DFT results

| Formula | Space group | Case | Functional | Remark | Result | observed |
|---|---|---|---|---|---|---|
| Rb4Ba5W7O28 | P2, monoclinic | gap: HSE06, wavelength: 589, thickness: 500 | r2SCAN with independent particles and HSE06's gap | - | α at λ = 589 nm 0.00 per μm | - |
| K3TaSe4 | Pnma, orthorhombic | - | r2SCAN+rVV10 with independent particles and HSE06's gap | - | α at λ = 589 nm 0.00 per μm | - |
| B1 CsF | - | gap: HSE06, wavelength: 589, thickness: 500 | an independent-particle absorption spectrum (r2SCAN, shifted to HSE06's gap) | on HSE06's gap | α at λ = 589 nm 0.00 per μm; theoretical maximum solar cell efficiency for a film 500 nm thick 0.0 %; refractive index at 589 nm 1.53; refractive-index anisotropy at 589 nm 0.000; Abbe's number 78.1 | refractive index = 1.478 (291 K) |
| BeWO4 | I41/amd, tetragonal | - | an independent-particle absorption spectrum (r2SCAN, shifted to HSE06's gap) | - | α at λ = 589 nm 0.00 per μm; refractive-index anisotropy at 589 nm 0.105; calculated absorption onset offset E_onset − E_g 0.19 eV | - |
| Hg3ZrTe2Br6 | P21/c | gap: HSE06, wavelength: 589, thickness: 500 | r2SCAN+rVV10 with independent particles and HSE06's gap | - | α at λ = 589 nm 0.00 per μm | - |
| VBO4 | I41/amd, tetragonal | - | an independent-particle absorption spectrum (r2SCAN, shifted to HSE06's gap) | - | α at λ = 589 nm 0.00 per μm; refractive-index anisotropy at 589 nm 0.010; calculated absorption onset offset E_onset − E_g 0.21 eV | - |
| MgIn2SnP4 | I-4 | gap: G0W0, wavelength: 589, thickness: 500 | an independent-particle absorption spectrum (r2SCAN+rVV10, shifted to G0W0's gap) | on G0W0's gap | α at λ = 589 nm 3.73 per μm; theoretical maximum solar cell efficiency for a film 500 nm thick 26.3 %; refractive index at 589 nm 3.31; refractive-index anisotropy at 589 nm 0.028 | - |
| MgNiO3 | R-3, rhombohedral | gap: HSE06, wavelength: 589, thickness: 500 | an independent-particle absorption spectrum (r2SCAN, shifted to HSE06's gap) | on HSE06's gap | α at λ = 589 nm 0.00 per μm; theoretical maximum solar cell efficiency for a film 500 nm thick 2.8 %; Abbe's number 7.5 | - |
| Ba5Hf3Sb2O15 | Cmcm, orthorhombic | - | r2SCAN with independent particles and HSE06's gap | - | α at λ = 589 nm 0.00 per μm | - |
| Hf2ON2 | Ibca, orthorhombic | - | r2SCAN with independent particles and HSE06's gap | - | α at λ = 589 nm 0.00 per μm | - |
| Sn3BrF5 | P21/c, monoclinic | - | r2SCAN with independent particles and HSE06's gap | - | α at λ = 589 nm 0.00 per μm | - |
| Na2Si2Se5 | Cmcm | - | r2SCAN+rVV10 with independent particles and HSE06's gap | - | α at λ = 589 nm 0.00 per μm | - |
| CsNbO3 | P21/c, monoclinic | - | r2SCAN with independent particles and HSE06's gap | - | α at λ = 589 nm 0.00 per μm | - |
| Ba3B2Se6 | R-3c | - | r2SCAN+rVV10 with independent particles and HSE06's gap | - | α at λ = 589 nm 0.00 per μm | - |